Calculated properties

According to HSE, KScTe$_{2}$ (potassium scandium telluride) in R$\bar{3}$m, no. 166 has a lowest optical phonon at the zone centre (negative if imaginary) of 92.00 cm⁻¹.
At the rVV10 level, AuSnBi intermetallic in F$\bar{4}$3m, no. 216 shows a lowest optical phonon at the zone centre (negative if imaginary) of 74.77 cm⁻¹.